Simulation summary

TiW2MoAl12 [Pmm2, No. 25], neutral W-site vacancy (VW) (site 2 of 2), 32-atom cell by DFT-PBEsol -> DOS within ~0.4 eV of EF 0.371 states/eV per atom
MgPt2 [I41/amd, No. 141], neutral antisite Mg on the Pt sublattice (MgPt) (next to 4 Mg and 8 Pt), 24-atom cell by DFT-PBEsol -> DOS within ~0.4 eV of EF 0.436 states/eV per atom
Ca3LaPd4 [P4/mmm, No. 123], Mg-on-Ca substitution (MgCa) (next to 6 Ca and 8 Pd), 1 in 12 by r²SCAN+SOC (remark: doubtful) -> DOS within ~0.4 eV of EF 0.370 states/eV per atom
Ca6Au5Cu [C2/m, No. 12], neutral antisite Cu on the Ca sublattice (CuCa) (next to 6 Au and 2 Cu), 36-atom cell by DFT (r2SCAN) -> DOS within ~0.4 eV of EF 0.573 states/eV per atom
MoCoGe4 [Pmc21], neutral Mo interstitial, 24-atom cell by DFT (LDA) -> DOS within ~0.4 eV of EF 0.432 states/eV per atom
Sc6SiSe3S2 [C2/m] by hybrid DFT (HSE06) -> DOS within ~0.4 eV of EF 0.359 states/eV per atom
ScRhPt2 [P4/mmm, No. 123], Ta-on-Sc substitution (TaSc), 1 in 8 by DFT (r2SCAN) -> DOS within ~0.4 eV of EF 0.715 states/eV per atom
Pt5SSe8Te [P3m1, No. 156], neutral Pt-site vacancy (VPt) (site 5 of 5), 45-atom cell by rev-vdW-DF2 -> DOS within ~0.4 eV of EF 0.302 states/eV per atom
YFeC [P42/mmc], neutral Y vacancy, 24-atom cell by r²SCAN+rVV10 -> DOS within ~0.4 eV of EF 0.500 states/eV per atom, spin polarization near the Fermi level -42.33 %, M_tot per cell 13.83 μ_B, maximum site-projected spin moment 2.507 μ_B
TaCoAl5 [P4/mmm, No. 123] by hybrid DFT (HSE06) -> DOS within ~0.4 eV of EF 0.360 states/eV per atom
Al4Nb3C6 [R-3m], neutral Al-on-Nb antisite (site 1 of 2), 52-atom cell by DFT-PBEsol -> DOS within ~0.4 eV of EF 0.234 states/eV per atom
beta′-NbRu by DFT (r2SCAN) -> DOS within ~0.4 eV of EF 1.069 states/eV per atom
LaCoNi [P-6m2], Au substituting for Co, 1 in 8 by optB86b-vdW -> DOS within ~0.4 eV of EF 1.061 states/eV per atom
CoPtNi3Al5 [P4mm, No. 99], Ga-on-Al substitution (GaAl) (site 5 of 5), 1 in 20 by r²SCAN+rVV10 -> DOS within ~0.4 eV of EF 0.438 states/eV per atom
Mg2AuIn [P4/mmm, No. 123], Ca-on-Mg substitution (CaMg), 1 in 16 by hybrid DFT (HSE06) -> DOS within ~0.4 eV of EF 0.313 states/eV per atom
Co2Pt2Ni4Si3Ge [I4mm, No. 107] by SOGGA -> DOS within ~0.4 eV of EF 0.705 states/eV per atom
Sc4GeAsTe2 [P2/m] by DFT (LDA) -> DOS within ~0.4 eV of EF 0.364 states/eV per atom
YPdSn [P-62m], Zr substituting for Y, 11.1% Zr by hybrid DFT (HSE06) -> DOS within ~0.4 eV of EF 0.286 states/eV per atom
V2CoPd [P4/mmm, No. 123], Ag-on-Pd substitution (Ag_{Pd}), 1 in 8 by HISS -> DOS within ~0.4 eV of EF 0.607 states/eV per atom
Rh2Sn [Pnma, No. 62] by SOGGA -> DOS within ~0.4 eV of EF 0.749 states/eV per atom
V2GaC [P63/mmc], Li substituting for Ga, 1 in 8 by DFT (r2SCAN) -> DOS within ~0.4 eV of EF 0.553 states/eV per atom
BaPtGa3 [C2/c, No. 15], Li-on-Ga substitution (LiGa) (5-fold site), 1 in 18 by DFT-PBEsol -> DOS within ~0.4 eV of EF 0.461 states/eV per atom
HfPdSi [P21/m, No. 11], neutral Pd-site vacancy (VPd) (next to 5 Hf, 3 Pd and 4 Si), 36-atom cell by hybrid DFT (HSE06) -> DOS within ~0.4 eV of EF 0.213 states/eV per atom
K2HfTiS4 [P2/m, No. 10] by DFT-PBEsol -> DOS within ~0.4 eV of EF 0.519 states/eV per atom, alloy formation enthalpy from the R-3m parent compounds KHfS2 and KTiS2 -7.585 meV/atom
Zr2Al2Si2C5 [R-3m, No. 166], neutral antisite Si on the Zr sublattice (SiZr), 33-atom cell by TASK -> DOS within ~0.4 eV of EF 0.135 states/eV per atom
ScCu2O4 [I41/a] by BEEF-vdW -> DOS within ~0.4 eV of EF 0.376 states/eV per atom, spin polarization near the Fermi level 37.49 %, maximum site-projected spin moment 0.241 μ_B
HfTi4Te10 [P-3m1, No. 164], S-on-Te substitution (STe) (site 5 of 5), 1 in 30 by HSE06+D3(BJ) -> DOS within ~0.4 eV of EF 0.315 states/eV per atom
Sr2FeNiO6 [Fm-3m, No. 225], neutral antisite Ni on the Fe sublattice (NiFe), 40-atom cell by DFT-PBEsol -> DOS within ~0.4 eV of EF 0.715 states/eV per atom, maximum site-projected spin moment 2.455 μ_B
Mg4In5Ga [P4/mmm], Cd substituting for Ga, 1 in 4 by DFT (r2SCAN) -> DOS within ~0.4 eV of EF 0.345 states/eV per atom
Cu3BiS4 [I-42m, No. 121], Co-on-Cu substitution (CoCu) (site 1 of 2), 8.33% Co by hybrid DFT (HSE06) -> DOS within ~0.4 eV of EF 0.294 states/eV per atom
ruthenium metal, Ga on a lattice site (GaRu), 1 in 36 by DFT-PBEsol -> DOS within ~0.4 eV of EF 0.822 states/eV per atom
SrInBi2 [P4/mmm], neutral In vacancy, 32-atom cell by MS-PBEl -> DOS within ~0.4 eV of EF 0.484 states/eV per atom